Calculated properties

| compound | case | functional | remark | log10 of the first-order rate constant for reaction of the adsorbed species, in s⁻¹, at 250 °C |
|---|---|---|---|---|
| amorphous HfO2 film surface with an areal OH density of 6.7/nm² | reaction BuNH2 → C4H10N* + H* (by N-H scission; BuNH2 = butylamine), lateral cell area 1.19 nm², under 10 Pa of gas | transition-state theory on ωB97M-V//r²SCAN+rVV10 | r2SCAN+rVV10 missed its lab check on sticking probabilities; a lower path may exist; one patch of a glass that a learned potential made; with estimated vibrations | 0.8 |
| amorphous SiO2 with 4.1 OH per nm² | reaction O-[C3H9Si]* + ZnEt2 → O-ZnEt* + [C3H9Si]Et (ZnEt2 = diethylzinc) at a full inhibitor layer of (dimethylamino)trimethylsilane (bound by SiMe3(NMe2) + H* → SiC3H9* + C2H7N; 2.8 per nm²), less one molecule per cell,, 1.45 nm² cell, gas at 10 Pa | transition-state theory on rev-vdW-DF2//r²SCAN+rVV10 | not checked against measurements; one patch of a glass that a learned potential made; the slab has a lower form; with estimated vibrations | -10.1 |
| amorphous Al2O3 film surface with an areal OH density of 7.2/nm² | reaction O-H* + Mo(PhEt)2 → O-Mo(PhEt)(PhEt·H)* (Mo(PhEt)2 = bis(ethylbenzene)molybdenum) at a full inhibitor layer of ethanol (bound by EtOH + OH* → C2H5O* + H2O; 5.4 per nm²), lateral cell area 1.11 nm², under 10 Pa of gas | transition-state theory on rev-vdW-DF2//r²SCAN+rVV10 | not checked against measurements; a spectator ligand has slipped on or left its metal; crowded by its periodic images; from a constrained structure, not a true saddle; one patch of a glass that a learned potential made; the slab has a lower form; with estimated vibrations | -21.6 |
| a-Si3N4 with 4.3 NH2/nm² and 4.3 NH/nm² | reaction [C2H3O2]* + HfCp(OMe)3 → OMe* + [C2H3O2]Hf(C5H5)(OMe)2 (HfCp(OMe)3 = (cyclopentadienyl)trimethoxohafnium) at a full inhibitor layer of acetic acid (bound by AcOH + NH2* → C2H3O2* + NH3; 4.3 per nm²), lateral cell area 1.16 nm², under 10 Pa of gas | transition-state theory on HSE06-D3(BJ)//r²SCAN+rVV10 | not checked against measurements; a higher saddle may lie on the way; from a constrained structure, not a true saddle; its edge-sharing tetrahedra may be unusually reactive; one patch of a glass that a learned potential made; the slab has a lower form; with estimated vibrations | -1.1 |
| bare Ru(0001) surface | reaction [CHO2]* + HfCp(NMe2)3 → NMe2* + [CHO2]Hf(C5H5)(NMe2)2* (HfCp(NMe2)3 = (cyclopentadienyl)tris(dimethylamido)hafnium) at a full inhibitor layer of HCOOH (bound by HCOOH → CHO2* + ½ H2; 7.6 per nm²), less one molecule per cell,, lateral cell area 1.57 nm², under 10 Pa of gas | transition-state theory on optB88-vdW//r²SCAN+rVV10 | not checked against measurements; with estimated vibrations | -14.4 |
| bare Mo(110) surface | reaction Mo(NtBu)2(NMe2)2 → Mo(NtBu)(NMe2)2* + NtBu* (Mo(NtBu)2(NMe2)2 = bis(tert-butylimido)bis(dimethylamido)molybdenum) at a full inhibitor layer of acetylacetone (enol) (bound by Hacac → C5H7O2* + ½ H2; 3.3 per nm²), lateral cell area 1.54 nm², under 10 Pa of gas | transition-state theory on rev-vdW-DF2//r²SCAN+rVV10 | not checked against measurements; from a constrained structure, not a true saddle; its electronic state is in doubt; the inhibitors move aside, over an unknown barrier; with estimated vibrations | -55.2 |
| amorphous Si2N2O functionalized with NH2 at 1.7/nm², OH at 3.4/nm² and NH at 3.4/nm² | reaction GeH4 → GeH3* + H* (with the H going to the surface's N or O, opening one of the surface's Si-N bonds), lateral cell area 1.18 nm², under 10 Pa of gas | transition-state theory on HSE06-D3(BJ)//r²SCAN+rVV10 | r2SCAN+rVV10 missed its lab check on sticking probabilities; an unconfirmed saddle; its edge-sharing tetrahedra may be unusually reactive; one patch of a glass that a learned potential made; the slab has a lower form; with estimated vibrations | -4.8 |
| bare W(110) surface | reaction [C2H3O2]* + Ru(EtCp)2 → EtCp* + [C2H3O2]Ru(EtCp)* (Ru(EtCp)2 = bis(ethylcyclopentadienyl)ruthenium) at a full inhibitor layer of acetic acid (bound by AcOH → C2H3O2* + ½ H2; 7.4 per nm²), less one molecule per cell,, lateral cell area 1.48 nm², under 10 Pa of gas | transition-state theory on optB88-vdW//r²SCAN+rVV10 | not checked against measurements; from a constrained structure, not a true saddle; with estimated vibrations | -51.3 |
| bare TiN(100) slab | reaction [C6H5N]H* + HfCl4 → [C6H5N]HfCl3* + HCl at a full inhibitor layer of aniline (bound by aniline → C6H6N* + ½ H2; 4.5 per nm²), less one molecule per cell,, lateral cell area 1.78 nm², under 10 Pa of gas | transition-state theory on optB88-vdW//r²SCAN+rVV10 | not checked against measurements; from a constrained structure, not a true saddle; the products lie above the transition state; with estimated vibrations | 0.9 |
| Si(110) surface with each topmost Si atom capped by one hydrogen atom | reaction SiH4 → SiH3* + H* (opening one of the surface's Si-Si bonds), lateral cell area 1.25 nm², under 10 Pa of gas | transition-state theory on HSE06-D3(BJ)//r²SCAN+rVV10 | r2SCAN+rVV10 missed its lab check on sticking probabilities; with estimated vibrations | -12.9 |